Computed values

Pd<sub>3</sub>Zn [P6<sub>3</sub>/mmc], H<sub>i</sub><sup>0</sup> center, 24-atom supercell by rev-vdW-DF2 (remark: doubtful) → electronic density of states near the Fermi level (within about 0.4 eV) 0.798 states/eV per atom
TaIrO4 [Pmn21], Sb substituting for Ta, 12.5% Sb by DFT-PBEsol → electronic density of states near the Fermi level (within about 0.4 eV) 0.306 states/eV per atom